DFT results

compound & case & theory & remark & Bader charge of Ru (ground state) [e] & Bader charge of Ru (with the core hole, counting its charge) [e] & adsorbate's gain of Bader electrons with the core hole (which overstates the charge transfer) \\
\hline
O/TiN(111) (1 ML in bulk-continuation N sites, 1/3 of the O present as OH) & Ru atom (bonded to 4 O) of intact adsorbed RuO4, θ = 1.08 nm⁻² & r2SCAN on r2SCAN+rVV10 geometries & an idealized termination; partly dissociated, with a bond stretched by over 18%; a bond of the surface opens & 1.50 & 1.14 & 1.04 \\